Simulation summary

Calculations on a (110) slab of HfMn3Co4 intermetallic (Im-3m) with r²SCAN yield a γ_surf of 2.30 J/m^2.
With r²SCAN+rVV10, we obtain for the niobium ruthenium sulfide NbRuS4 (C2/m) a crystal density of 4.72 g/cc, a signed distance to the hull of all other phases (positive above) of 75 meV atom⁻¹ and a cohesive energy (E_coh) of 5.20 eV per atom.